| Compound | Space group | Theory | Result |
|---|---|---|---|
| monoclinic NiGa2Cl8 | C2/c | r2SCAN+U+rVV10 | rms displacement at 298 K (Ni, a) 0.140 Å; rms displacement at 298 K (Ni, b) 0.153 Å; rms displacement at 298 K (Ni, c) 0.113 Å; rms displacement at 298 K (Ga, a) 0.143 Å; rms displacement at 298 K (Ga, b) 0.153 Å; rms displacement at 298 K (Ga, c) 0.119 Å |
| hexagonal Sr3GaN3 | P6_3/m | DFT-r2SCAN | rms displacement at 298 K (Sr, c) 0.085 Å; rms displacement at 298 K (Sr, perpendicular to c) 0.086 Å; rms displacement at 298 K (Ga, c) 0.082 Å; rms displacement at 298 K (Ga, perpendicular to c) 0.075 Å; rms displacement at 298 K (N, c) 0.098 Å; rms displacement at 298 K (N, perpendicular to c) 0.086 Å |
| triclinic InGa7O12 | P-1 | DFT-r2SCAN | rms displacement at 298 K (O, a) 0.075 Å; rms displacement at 298 K (O, b) 0.075 Å; rms displacement at 298 K (O, c) 0.073 Å |
| rhombohedral Ba7Ga(BO3)6 | R-3 | DFT-r2SCAN | rms displacement at 298 K (Ba, c) 0.101 Å; rms displacement at 298 K (Ba, perpendicular to c) 0.104 Å; rms displacement at 298 K (Ga, c) 0.081 Å; rms displacement at 298 K (Ga, perpendicular to c) 0.084 Å; rms displacement at 298 K (B, c) 0.087 Å; rms displacement at 298 K (B, perpendicular to c) 0.093 Å |
| hexagonal La3BeCrS7 | P6_3 | DFT-r2SCAN | rms displacement at 298 K (La, c) 0.105 Å; rms displacement at 298 K (La, perpendicular to c) 0.088 Å; rms displacement at 298 K (Be, c) 0.093 Å; rms displacement at 298 K (Be, perpendicular to c) 0.106 Å; rms displacement at 298 K (Cr, c) 0.080 Å; rms displacement at 298 K (Cr, perpendicular to c) 0.079 Å |
| monoclinic zirconium titanate (ZrTiO4) | P2/c | DFT-r2SCAN | rms displacement at 298 K (O, a) 0.071 Å; rms displacement at 298 K (O, b) 0.072 Å; rms displacement at 298 K (O, c) 0.072 Å |
| Ga4CO4 | Cmc21 | DFT-r2SCAN | rms displacement at 298 K (Ga, a) 0.066 Å; rms displacement at 298 K (Ga, b) 0.074 Å; rms displacement at 298 K (Ga, c) 0.071 Å; rms displacement at 298 K (C, a) 0.067 Å; rms displacement at 298 K (C, b) 0.076 Å; rms displacement at 298 K (C, c) 0.070 Å |
| monoclinic CaNi2O4 | P2/c | r2SCAN+U | rms displacement at 298 K (O, a) 0.078 Å; rms displacement at 298 K (O, b) 0.074 Å; rms displacement at 298 K (O, c) 0.082 Å |